At the HSE06 (on a learned potential's structures, which DFT didn't relax again where its forces were small, with any size correction from that potential's own relaxations, and in HSE06's lattice) level, tetragonal Mg4VO5 (I4/m) shows a migration barrier for interstitial Cu along the easiest path, by HSE06 of 0.26 eV.
According to r2SCAN+rVV10, trigonal Bi2Mn(TeO6)(SeO4)2 (P-31c) has a computed band gap of 2.00 eV.
According to HSE06+D3, rhombohedral GaSBr (R3m) has a volume of 24.2 Å³ per atom.
At the r2SCAN level, orthorhombic CaCu2HfO4 (Pnnm) shows a hole self-trapping energy of 0.19 eV and a depth of the self-trapped hole's level of 0.51 eV.
At the r2SCAN level, cubic TiCoPo (F-43m) shows a largest atomic moment of 0.74 μB, a magnetisation of 0.00 T, a size of the spin polarisation at Fermi level of 0.00 % and a lead of parallel spins over the best other order of -9 meV per magnetic atom.
According to r2SCAN, a (311) slab of cubic AcAl2 (Fd-3m) has a work function of 3.00 eV.
According to HSE06, Cd2SbN3 (Cmc21) has a computed least direct gap of 0.90 eV and a computed band gap with spin-orbit coupling of 0.90 eV.
According to r2SCAN, α-Ce has a bulk modulus of 43 GPa. Experimentally, Ce (γ, Fm-3m) has a bulk modulus of 21.5 GPa (298 K).
According to HSE06, Rb2CaSbO3F3 (R3m) has a computed band gap of 4.58 eV.
According to r2SCAN+rVV10, a (110) slab of monoclinic MnIn23As8Se23Br (Cm) (remark: perhaps lowered by a distortion) has a surface energy of 0.60 J/m².
According to r2SCAN, cubic KBaGaTeO6 (F-43m) has a volume of 12.4 Å³ per atom.
According to r2SCAN, a (0001) slab of hexagonal LaY2Ag3F12 (P-6) has a surface energy of 0.61 J/m².
According to r2SCAN, a He interstitial (He_i) in orthorhombic Y5Ni8Cu4 (Imm2) (remark: in a cell of 17 atoms) has a binding energy of one added He atom of -0.99 eV and a volume that one added He atom takes up of 3.1 Å³.
At the r2SCAN level, ZrAsP (Pmma) shows a density of 6.09 g/cm³, an energy above competing phases of 41 meV/atom, a cohesive energy of 4.98 eV/atom and a states at Fermi level of 0.33 per eV per atom.
At the r2SCAN level, tetragonal MgGa2SiP4 (I-42m) shows a bulk modulus of 83 GPa.
At the r2SCAN level, cubic Ta4FeCo3Ge4 (P-43m) shows a bulk modulus of 200 GPa.
According to r2SCAN+rVV10, rhombohedral ZnSnP2 (R3m) has a density of 4.56 g/cm³, an energy above competing phases of 57 meV/atom and a cohesive energy of 3.27 eV/atom. As measured, ZnSnP2 (chalcopyrite, I-42d) has a density of 4.53 g/cm³ (from lattice constants).
According to r2SCAN+rVV10, rhombohedral NaBa7Bi3Te3 (R3) has a formation energy of -1.51 eV per atom.
At the r2SCAN level, monoclinic Nb2Mo2O11 (P21/c) shows a net magnetic moment of 0.00 μB per atom.
At the HSE06 level, orthorhombic ordered Mg0.75Zn0.25O (Pmma) shows a least vertical distance from the electrons' band to the next, near its edge, in HSE06, up to 5 eV of 2.42 eV.
At the RPBE level, a (110) slab of cubic LiPd2Si (Fm-3m) (slab: large) shows an adsorption energy of H by RPBE of -0.33 eV, an adsorption energy of CO by RPBE of -0.83 eV and an adsorption energy of H less that of CO by RPBE of 0.50 eV.
According to HSE06, monoclinic RhPdAuIn2 (P2/m) has a computed band gap of 0.00 eV.
At the PBE0 level, CeZr6Sn16TcO48 (C2/m) (remark: the magnetic order is undecided) shows a largest atomic moment of 1.89 μB and a magnetisation of 0.04 T.
According to HSEsol, Na2HSiTe3O12F (Cm) has a formation energy of -1.53 eV per atom.
At the r2SCAN level, GdAg8CuHg14Ga8S32 (P1) shows a volume of 23.6 Å³ per atom.
At the r2SCAN with the RPA's correction level, hexagonal Pd3Ga (P63/mmc) shows a mean energy of a set of vacancies with the RPA's correction of 1.08 eV.
According to HSE06, orthorhombic Ba4As2Se (Pbam) has a computed least direct gap of 0.69 eV and a computed band gap with spin-orbit coupling of 0.63 eV.
According to the study of adsorption in HSE06+D4 (starting from r2SCAN's structures), a (100) slab of chalcopyrite BeSiAs2 (slab: large) has an adsorption energy of CO by HSE06+D4 of -1.18 eV.
At the r2SCAN+U+rVV10 level, triclinic AgNiF6 (P-1) shows a density of 4.98 g/cm³ and an energy above competing phases of 28 meV/atom.
At the r2SCAN level, orthorhombic Sr4GeO3 (Cmcm) shows a volume of 20.2 Å³ per atom.
At the r2SCAN+rVV10 level, monoclinic TaSeS (C2) shows a density of 7.44 g/cm³, an energy above competing phases of 17 meV/atom, a cohesive energy of 5.77 eV/atom and a states at Fermi level of 0.25 per eV per atom.
According to r2SCAN+rVV10, tetragonal BiCuI4 (P4122) has a density of 5.83 g/cm³, an energy above competing phases of 23 meV/atom and a cohesive energy of 2.47 eV/atom.